Calculated properties

Q: What does r²SCAN on HSE06 geometries give for Sr on Hf's site next to Y on Hf's site in HfZrO4 (Pc) (polar orthorhombic phase, Hf and Zr in alternate (001) planes, charge 0, spin 1/2, about C1 symmetry, nucleus: Zr with 7 O at 2.06 to 2.23 Å, 2.13 Å from the atom with the most spin) (remark: a lower, rearranged state exists; the isotropic part lacks core polarization; in a test radical the isotropic part was over 25% off the all-electron value)?
A: The ⁹¹Zr anisotropic hyperfine coupling constant b (A∥ = a + 2b) is -0.40 MHz.

Task: estimate the HSE06 on r²SCAN geometries result for an O atom (bonded to 2 In and 2 Zn; 3.90 Å from the defect) at an O vacancy holding one H (charge -1; as H on metal; the missing O was bonded to 1 In and 2 Ga; nearest metals Ga at 1.6 Å, In at 1.7 Å, Ga at 2.1 Å, In at 3.5 Å and In at 3.6 Å) in a-In–Ga–Zn–O with cation ratio In:Ga:Zn = 4:1:1 (remark: such values missed their lab check; a learned potential made the glass; it may ionize in a larger cell; metals trap two of the electrons, and in HSE06 such forms are almost never as stable as charge +1; the sign means little, as η is near 1).
Answer: ¹⁷O QCC (C_Q) 1.45 MHz

Q: What does r²SCAN+rVV10//rev-vdW-DF2 give for NH3 adsorbed on Ru(0001) precovered with 1.9 (MeCp) per nm² (1.59 nm² cell) (remark: the same calculation in rev-vdW-DF2 missed its lab check on clean surfaces; the clean surface's cell may differ in width)?
A: The shift in adsorption energy vs. the clean surface (positive if weaker) is 0.38 eV.

Task: estimate the r²SCAN+rVV10 result for the band of the symmetric Si-Cl stretch of Cl bonded to Si (mixed with the skeletal bend at Si bonded to C, two Cl and O; one mode per cell) at the reacting site before the step O-H* + O-Si(nPr)Cl2* → (O)2Si(nPr)Cl* + HCl (earlier: Si(nPr)Cl3 binds at O-H and loses Cl as HCl) on amorphous SiO2 with 4.1 OH per nm² (1.5 nm² cell) (remark: one small patch, and a learned potential made the glass).
Answer: mean internuclear distance r of the bonds taking part in the stretch 2.047 Å and Cartesian spring constant between the bonded atoms along the internuclear axis 14.4 eV/Å²

Task: estimate the HSE06 result for interstitial O in amorphous In-Zn-O with an In/Zn atomic ratio of 1/3 (site hosting a peroxo group at defect charge 0, one O having Zn neighbors at 1.98 and 2.00 Å, its partner Zn at 1.99 Å and In at 2.14 Å) (remark: a learned potential made the glass; not checked against measurements, and a related check on crystals missed; the RPA puts such levels lower in energy; one site in one model; includes a lasting rearrangement of the glass).
Answer: transition level ε(0/2-) measured down from the CBM 0.54 eV

Q: What does PBEsol ΔSCF on r²SCAN+rVV10 geometries give for a Cl atom (bonded to In, and to Hf of the surface) of intact adsorbed InCl3 on amorphous HfO2 surface with OH at an areal density of 6.7 nm⁻² (areal coverage of 0.84 per square nanometer) (remark: not checked against measurements; one small patch, and a learned potential made the glass)?
A: The Cl 2p3/2 BE shift (reference: Cl attached to In in InCl3 vapor) is -2.69 eV.

Task: estimate the r²SCAN on r²SCAN+rVV10 geometries result for a surface Al atom (bonded to 4 O, and to O of the adsorbate; 1.8 Å below the adsorbate-free surface's top heavy atom) beside intact adsorbed Hf(OiPr)4 on amorphous Al2O3 with 7.2 OH per nm² (coverage 0.45 per nm²) (remark: one small patch, and a learned potential made the glass; the surface is metastable, as it has a lower form).
Answer: ground-state QTAIM charge of Al 2.52 e and Bader charge of Al with the core hole (hole charge included) 2.96 e

Task: estimate the PBEsol on HSE06 geometries result for the complex formed by a niobium-on-zirconium substitution and a chlorine-on-oxygen substitution in monoclinic ZrO2 (charge +1, spin 1/2, on the O site with 3 Zr at a mean 2.09 Å, about C1 symmetry, nucleus: O with 1 Nb at 2.10 Å and 3 Zr at 2.17 to 2.27 Å, 2.1 Å from the atom with the most spin).
Answer: ¹⁷O isotropic hyperfine coupling constant -1.02 MHz, ¹⁷O anisotropic HFCC A_aniso (A∥ = A_iso + 2A_aniso) -3.59 MHz, CQ(¹⁷O) 1.13 MHz and Voronoi spin population of the atom 0.027 electrons

Task: estimate the optB88-vdW//rev-vdW-DF2 result for C2H4* → 2 CH2* on Al-terminated NiAl(100) (remark: the same calculation in rev-vdW-DF2 missed its lab check).
Answer: Ea from the adsorbed reactant 1.59 eV and apparent activation barrier, referenced to the gas-phase reactant -0.26 eV

Task: estimate the ωB97M-V/C-PCM//B3LYP-D4 result for Si–O bond breaking by H2O in aqueous solution for Si(CH2CH2CF3)(OH)2–OSiH3, a cluster model of a low-k dielectric film or silane monolayer (3 additional explicit water molecules, pure water, associative mechanism) (remark: this method missed its lab check).
Answer: free energy of the pre-reaction complex with respect to the isolated reactants at 25 °C 13.7 kJ mol⁻¹, ΔG of the adduct intermediate with respect to the separate reactants at 25 °C 109.3 kJ mol⁻¹ and product-complex free energy at 25 °C, referenced to the free reactants 28.6 kJ mol⁻¹

Q: What does CCSD(T)//ωB97X-D3(BJ) give for the gas-phase reaction of RhCl(PF3) with PH3 giving the oxidative-addition product RhH(PH2)Cl(PF3) (remark: the same calculation in ωB97M-V missed its lab check on transition metals' reaction enthalpies; a species has a lower, rearranged form)?
A: The ΔH_rxn at 298 K is -166.5 kJ mol⁻¹.

Task: estimate the PBEsol (partly with r²SCAN force constants) + T-matrix and Boltzmann transport result for a carbon-on-indium substitution in InN (q = +1, C relaxed off-site, no electron–phonon scattering, defect density 1e20 cm⁻³, T = 300 K, relaxation time approximation) (remark: the same calculation in r2SCAN missed its lab check on dopants that give free carriers; the defect's scattering is probably a little low; from a small supercell, whose images affect the defect strongly; the host's gap nearly or wholly closes in this functional).
Answer: vibrational frequency below which modes carry 50% of the phonon heat flux 1.6 THz and cutoff phonon mean free path for 50% accumulation of κ_lat 48 nm